Calculations on Cu2NiAl3 (space group P4/mmm) with HSE06 yield an electronic density of states near the Fermi level (within about 0.2 eV) of 0.156 states/eV per atom.
With revTPSS, we obtain for BaMnGa2Ge (space group P4/mmm) (+1.2% biaxial strain in the (100) plane) an electronic density of states near the Fermi level (within about 0.2 eV) of 0.432 states/eV per atom.